DFT results

Task: estimate the r2SCAN+rVV10 result for the etch step CHF3(g) → CHF2 (on 1 Si) + F (on 1 Si) (CHF3 breaking its C-F bond) on bare Si(100), with buckled dimers (p(2×2)) (1.18 nm² cell).
Answer: ZPE(TS) − ZPE(adsorbed state) -0.04 eV, ZPE(TS) − ZPE(separated reactants) -0.03 eV, ΔZPE of adsorption before reaction 0.01 eV and zero-point energy correction to the reaction energy, from separated reactants to product -0.02 eV

Task: estimate the r2SCAN+rVV10 result for the etch step (*O)SiF3 + PF5(g) → *OPF4 + SiF4(g) (PF5 breaking the last Si-O back bond; once the site has reacted with 1 HF) on α-quartz SiO2(0001) with 9.7 geminal silanols per nm² (1.44 nm² cell) (remark: the saddle covers only part of the step).
Answer: ΔE$_{ZPE}$, adsorbed reactant to TS 0.02 eV and ZPE correction to E$_{TS}$ (referenced to the separated reactants) 0.05 eV